Computed values

According to DFT (r2SCAN), PtRh2Ga (space group Cmmm, orthorhombic) has a formation energy of -0.37 eV atom⁻¹.